Calculated properties

## Pd<sub>5</sub>Si in Cmcm, No. 63, neutral V<sub>Pd</sub> (next to 2 Si), 36-atom cell
PBEsol results
density of states within about 0.4 eV of the Fermi level: 0.727 states/eV per atom

## Ga7AsSb6 in Imm2, Sn substituting for Sb (site 3 of 3), 1 in 12
LDA results
remark: doubtful: it includes the strain energy of another functional's geometry
substitution energy: 0.6 eV

## AgCu<sub>8</sub>Pt<sub>3</sub>, (001)-oriented slab, about 13 Å thick ({111} on the underlying cubic axes), with Ni for the outermost Cu
PBEsol results
mean distance to the nearest neighbour: 2.557 Å
height between the outermost atoms: 10.72 Å
distance from a replaced site to the nearest atom of the rest of the film: 2.540 Å

## lithium bromide in F-43m, No. 216, S<sub>Br</sub>, 1 in 27
DD-r2SCANH results
computed gap between filled and empty levels: 4.120 eV
net spin moment of the cell: 1 μB
largest spin moment on one atom: 0.511 μB

## CuRh2Se4 in I41/amd, Ti substituting for Rh, 1 in 8
r²SCAN results
lattice constant a: 7.295 Å
lattice constant c: 10.31 Å
mean distance from the doped site to its 6 nearest neighbours: 2.559 Å
change in volume per atom: 0.168 %

## NpSeO5 in P21/m, sheet, 1 layer
rVV10+U results
net moment: 0.1 μB/atom

## GeV<sub>7</sub> in I4/mmm, No. 139
PET-MAD-S 1.6 (machine-learned potential) results
remark: without LO-TO splitting
top optical phonon: 291 cm-1

## Ge2Bi2Se5 in Cm, (010) surface, 5.7 Å film
r2SCAN+rVV10 results
ionization energy: 4.9 eV

## CaCl<sub>6</sub>SbTl(11-20) surface in P312, No. 149, 10.5 Å film
HSEsol results
ionization energy: 7.3 eV

## Sn5Ge7 in P3, B substituting for Ge (next to 4 Sn), 1 in 21
PBEsol results
density of states within about 0.4 eV of the Fermi level: 0.141 states/eV per atom

## FeGaMn<sub>2</sub> in P4/mmm, No. 123, neutral Mn<sub>Ga</sub>, 32-atom cell
PBEsol results
remark: doubtful
mean outward shift of the defect site's first shell of neighbours: -0.020 Å
largest shift of a host atom: 0.031 Å

## WC-type niobium(III) nitride in P-6m2, No. 187, La<sub>Nb</sub>, 1 in 18
r²SCAN results
substitution energy: 3.9 eV

## Ni4CuAl5 in P4/mmm, (101) surface, 8.5 Å film
optB88-vdW results
remark: doubtful: it includes the strain energy of another functional's geometry
surface energy: 2.3 J/m2

## Au<sub>2</sub>BaCa<sub>2</sub> in Cmc2<sub>1</sub>, No. 36, neutral V<sub>Ca</sub> (4-fold site), 30-atom cell
r²SCAN results
mean outward shift of the defect site's first shell of neighbours: 0.308 Å
largest shift of a host atom: 0.549 Å

## AlCuPt<sub>2</sub> in P4/mmm, No. 123, Mn<sub>Cu</sub>, 25% Mn
LDA results
density of states within about 0.4 eV of the Fermi level: 0.272 states/eV per atom
spin polarisation near the Fermi level: -18.10 %
net spin moment of the cell: 4.087 μB
largest spin moment on one atom: 3.434 μB

## Y2Al3Si2 in C2/m, (100) surface, 19.8 Å film
LDA results
density of states within about 0.2 eV of the Fermi level: 0.435 states/eV per atom

## K2SnSe3 in P-1, neutral K vacancy (6-fold site), 36-atom cell
LDA results
net spin moment of the cell: 1 μB
largest spin moment on one atom: 0.405 μB

## MoPt2Si3 in Pmc21
PBEsol results
energy of formation: -0.7 eV/atom

## Co<sub>2</sub>Fe<sub>2</sub>Ni<sub>2</sub>Pd in Pm, No. 6
EAM (force field) results
bulk modulus: 155 GPa

## SbSc<sub>5</sub>Te<sub>4</sub> in I4/m, No. 87, neutral C<sub>i</sub>, 30-atom cell, from the pure elements
LDA results
remark: doubtful: it includes the strain energy of another functional's geometry
defect formation energy: 1.8 eV

## hafnium(IV) sulfide in R-3m, No. 166
WC results
computed smallest direct gap: 1.857 eV

## ordered AlP<sub>0.75</sub>As<sub>0.25</sub> in Amm2, No. 38, neutral V<sub>P</sub> (site 1 of 4), 32-atom cell
PBEsol results
remark: doubtful
net spin moment of the cell: 0.331 μB
largest spin moment on one atom: 0.029 μB

## Fe<sub>8</sub>GaGe<sub>2</sub>Sn<sub>5</sub> in I4/mmm, No. 139
MACE-MPA-0 (machine-learned potential) results
transverse speed of sound in a polycrystal: 1.423 km/s
elastic Debye temperature: 194.7 K

## AlTa<sub>2</sub>(001) surface in I4<sub>1</sub>/amd, No. 141, 19.4 Å film
r²SCAN results
work function: 4.6 eV

## ordered Ba<sub>0.5</sub>Ca<sub>0.5</sub>NiSi in P4mm, No. 99, Lu<sub>Ba</sub>, 1 in 4
MACE-MPA-0 (machine-learned potential) results
substitution energy: -0.2 eV

## MgPd2 in Pnma
TM results
remark: doubtful: it includes the strain energy of another functional's geometry
energy of formation: -0.5 eV/atom

## B<sub>2</sub>Cr<sub>3</sub> in P4/mbm, No. 127, neutral V<sub>B</sub>, 30-atom cell
r²SCAN results
largest shift of a host atom: 0.050 Å

## CrO<sub>4</sub>Pd(110) surface in I4<sub>1</sub>md, No. 109, 8.9 Å film
LDA results
remark: doubtful: it includes the strain energy of another functional's geometry
surface energy: 0.9 J/m2

## S<sub>2</sub>Se<sub>2</sub>SnW in Cm, No. 8
HISS results
density of states within about 0.2 eV of the Fermi level: 0.244 states/eV per atom

## Cd3ZnSTe3 in R3m, (11-20) surface, 8.8 Å film
HSE06 results
mean distance to the nearest neighbour: 2.621 Å
distance between the film's outermost nuclei: 7.503 Å
shortest distance between two atoms: 2.477 Å

## CoNi<sub>3</sub>Pt(110) surface in I4mm, No. 107, 7.3 Å film
PBEsol results
net moment: 0.8 μB/atom

## MoRh4Pt4 in I4/mmm, (100) surface, 12.2 Å film
HSE06 results
work function: 5.1 eV